{"formula": "Ba₄Ag", "sg": "Pm-3m, #221", "xc": "DFT-r2SCAN", "Ba 5d partial density of states at the Fermi level per eV per Ba atom": 0.71, "Ag 4d partial density of states at the Fermi level per eV per Ag atom": 0.016}
{"formula": "Mg₂PdCu", "sg": "P4/mmm, #123", "xc": "DFT-r2SCAN", "elastic stiffness C11 [GPa]": 157, "elastic stiffness C12 [GPa]": 30.5, "elastic stiffness C13 [GPa]": 81.4, "elastic stiffness C33 [GPa]": 107, "elastic stiffness C44 [GPa]": 63.4, "elastic stiffness C66 [GPa]": 15.2}
{"formula": "Ti4CuAu", "sg": "P4/mmm", "xc": "DFT-r2SCAN", "density of states at the Fermi energy [per eV per atom]": 0.46}
{"formula": "C₂₄H₁₂I₄N₂", "sg": "P-1, #2", "xc": "r2SCAN+rVV10", "mean C Bader volume [Å3]": 11.1, "mean H Bader volume [Å3]": 7.2, "mean N Bader volume [Å3]": 13.5, "mean I Bader volume [Å3]": 44.3}
{"formula": "Ba₂LaIrO₆", "sg": "C2/m, #12", "xc": "DFT-r2SCAN", "cell volume per atom [A^3/atom]": 15.7}
{"formula": "C₂H₁₂Cl₄N₆Zn", "sg": "P-1, #2", "xc": "r2SCAN+rVV10 shifted to the HSE06 gap", "direct absorption onset at α = 1 μm⁻¹ [eV]": 6.44, "theoretical onset energy in excess of the band gap E_g [eV]": 0.09, "direct absorption onset at α = 10 μm⁻¹ [eV]": 6.96, "direct contribution to the absorption coefficient at 589 nm [per μm]": 0.00, "ideal solar cell efficiency for a 0.5 μm thick absorber with direct absorption only [%]": 0.0}
{"formula": "Li₂NbI₆", "sg": "R-3, #148", "xc": "r2SCAN+rVV10", "J_s [T]": 0.039}
{"formula": "Tl₂ScF₅", "sg": "C2/c, #15", "xc": "DFT-r2SCAN", "theoretical direct gap E_g,dir with spin-orbit coupling included [eV]": 4.37}